| Formula | System | Theory | Remark | Result |
|---|---|---|---|---|
| the reaction AlH3Cl* → AlH2Cl* + H* on Al-terminated γ-TiAl(110) | - | rev-vdW-DF2 | this method missed its lab check; a bond is so stretched that an adsorbate may be little more than its pieces | E_TS − E_IS, with the adsorbed reactant as initial state 0.13 eV |
| SiI₂CH₂CHCH₂* → CH₂CHCH₂* + SiI₂* on Si-terminated RhSi(011) (MnP-type, b < a < c) | - | RPBE//rev-vdW-DF2 | the barrier may be far too high, as the path may not begin at the reactant's lowest pose | E_TS − E_IS, with the adsorbed reactant as initial state 0.63 eV |
| dissociation of adsorbed AlBr₂I into adsorbed AlBr₂ and I on the Al/Sc-terminated Al₃Sc(111) surface | - | r2SCAN+rVV10//rev-vdW-DF2 | the same calculation in rev-vdW-DF2 missed its lab check; the saddle has no imaginary mode on a rigid slab | E_TS − E_IS, with the adsorbed reactant as initial state 0.12 eV; transition-state energy relative to the gas-phase reactant -2.20 eV |
| dissociation of Ru(cyclo[CCHCHCHCHCH])(CHD)* into Ru(CHD)* and cyclo[CCHCHCHCHCH]* on the Ru(10-11) surface | chd: 1,3-cyclohexadiene | RPBE//rev-vdW-DF2 | - | E_TS − E_IS, with the adsorbed reactant as initial state 0.63 eV |
| the reaction Ti(N(CH3)2)2(NH2)* → Ti(HN(CH3)2)(N(CH3)2)(NH)* on N/Ti-terminated TiN(100) | - | rev-vdW-DF2 | this method missed its lab check | E_TS − E_IS, with the adsorbed reactant as initial state 1.47 eV |
| dissociation of adsorbed Ta(NH)F₃ to adsorbed TaF₃ and NH on N-terminated ε-TaN(10-11) | - | optB88-vdW//rev-vdW-DF2 | the same calculation in rev-vdW-DF2 missed its lab check; the saddle has no imaginary mode on a rigid slab | E_TS − E_IS, with the adsorbed reactant as initial state 0.69 eV |
| surface dissociation step NCCN(ad) → 2 CN(ad) on molybdenum(321) | - | optB88-vdW//rev-vdW-DF2 | the same calculation in rev-vdW-DF2 missed its lab check | E_TS − E_IS, with the adsorbed reactant as initial state 0.04 eV |
| SiClOH* dissociation to SiOH* and Cl* on Mo/Si-terminated t-MoSi₂(110) | - | r2SCAN+rVV10//rev-vdW-DF2 | the same calculation in rev-vdW-DF2 missed its lab check; the top lies below the separated reactants or products | E_TS − E_IS, with the adsorbed reactant as initial state -0.08 eV |
| elementary step *SiF₃I → *SiF₂I + *F on the Si/Ti-terminated (131) facet of TiSi₂ (C54 structure, a < b < c) | - | RPBE//rev-vdW-DF2 | DFT didn't follow the whole path | E_TS − E_IS, with the adsorbed reactant as initial state 0.44 eV; transition-state energy relative to the gas-phase reactant 0.42 eV |
| BH₃* → BH₂* + H* on Rh(111) already carrying 7.0 × 10¹⁴ Cl adatoms/cm² | lateral cell area: 1.01 nm² | r2SCAN+rVV10//rev-vdW-DF2 | the same calculation in rev-vdW-DF2 missed its lab check on clean surfaces' barriers; the slab's lower magnetic state isn't used | E_TS − E_IS, with the adsorbed reactant as initial state 0.05 eV; E_TS − E(separately adsorbed products) 0.44 eV; ΔE_TS relative to the clean surface (gas-phase reference for both) 1.35 eV |
| surface reaction cyclo[C(CHCH₂)CHCHCHCH](ads) → cyclo[C(CHCH)CHCHCHCH](ads) + H(ads) on Ir(111) | - | r2SCAN+rVV10//rev-vdW-DF2 | the same calculation in rev-vdW-DF2 missed its lab check | E_TS − E_IS, with the adsorbed reactant as initial state 0.63 eV |
| H elimination from adsorbed cyclo[CH(CH₂CH₃)CH₂CH₂CH₂CH₂] to adsorbed cyclo[C(CH₂CH₃)CH₂CH₂CH₂CH₂] plus adsorbed H on the Al-terminated RuAl(100) surface | - | RPBE//rev-vdW-DF2 | the reactant is unbound in this method, so this means little | E_TS − E_IS, with the adsorbed reactant as initial state 1.94 eV |
| dissociation of adsorbed HCHO into adsorbed HCO and H on the Al/Ir-terminated IrAl(110) surface | - | optB88-vdW//rev-vdW-DF2 | the same calculation in rev-vdW-DF2 missed its lab check | E_TS − E_IS, with the adsorbed reactant as initial state 0.55 eV; transition-state energy relative to the gas-phase reactant -0.79 eV |
| the reaction CHCHCHCC* → CHCHCH* + C2* on Si-terminated CoSi2(111) | - | rev-vdW-DF2 | this method missed its lab check | E_TS − E_IS, with the adsorbed reactant as initial state 1.18 eV |
| O₂(a) → 2 O(a), CoSi(100), Co/Si termination | - | rev-vdW-DF2 | this method missed its lab check; it probably has a faster way to split | E_TS − E_IS, with the adsorbed reactant as initial state 0.12 eV; transition-state energy relative to the gas-phase reactant -2.21 eV |
| surface step CH₃C(O)CC(CH₃)O(ads) → CH₃C(C)O(ads) + CH₃CO(ads) on CsCl-structured RuSi(110) with mixed Ru/Si termination | - | optB88-vdW//rev-vdW-DF2 | the same calculation in rev-vdW-DF2 missed its lab check | E_TS − E_IS, with the adsorbed reactant as initial state 1.16 eV |
| the reaction HiPr-amd* → iPr-amd* + H* on Ni-terminated δ-Ni2Si(100) (axes b < a < c) | HiPr-amd: N,N'-diisopropylacetamidine, iPr-amd: N,N'-diisopropylacetamidinate | rev-vdW-DF2 | this method missed its lab check | E_TS − E_IS, with the adsorbed reactant as initial state 1.13 eV; transition-state energy relative to the gas-phase reactant -0.88 eV |
| the reaction BH2OH* → BHOH* + H* on W(110) | - | r2SCAN+rVV10//rev-vdW-DF2 | the same calculation in rev-vdW-DF2 missed its lab check | E_TS − E_IS, with the adsorbed reactant as initial state 0.33 eV; transition-state energy relative to the gas-phase reactant -2.37 eV |
| the reaction COOH* → CO* + OH* on Pt(111) | - | r2SCAN+rVV10//rev-vdW-DF2 | the same calculation in rev-vdW-DF2 missed its lab check | E_TS − E_IS, with the adsorbed reactant as initial state 0.63 eV |
| decomposition of adsorbed AlH₂(CH₂CHCH₂) to adsorbed AlH₂ and adsorbed CH₂CHCH₂ on Al/Co-terminated CoAl(110) | - | rev-vdW-DF2 | this method missed its lab check | E_TS − E_IS, with the adsorbed reactant as initial state 0.54 eV; transition-state energy relative to the gas-phase reactant -3.04 eV |
| the reaction SiBrCl2* → SiBrCl* + Cl* on Si-terminated NbSi2(10-12) | - | RPBE//rev-vdW-DF2 | - | E_TS − E_IS, with the adsorbed reactant as initial state 0.27 eV |
| the reaction Al(N(CH3)2)2Cl* → Al(N(CH3)2)2* + Cl* on Al/Ni-terminated NiAl(110) | - | rev-vdW-DF2 | this method missed its lab check; the saddle has no imaginary mode on a rigid slab | E_TS − E_IS, with the adsorbed reactant as initial state 0.85 eV; transition-state energy relative to the gas-phase reactant -1.82 eV |
| *CF₃C(O)CC(CF₃)O → *CF₂C(O)CC(CF₃)O + *F over Cu(111) | - | optB88-vdW//rev-vdW-DF2 | the same calculation in rev-vdW-DF2 missed its lab check | E_TS − E_IS, with the adsorbed reactant as initial state 0.91 eV |
| surface decomposition of SiHF* to SiH* + F* on the Si termination of NiSi₂(111) | - | r2SCAN+rVV10//rev-vdW-DF2 | the same calculation in rev-vdW-DF2 missed its lab check | E_TS − E_IS, with the adsorbed reactant as initial state 0.61 eV |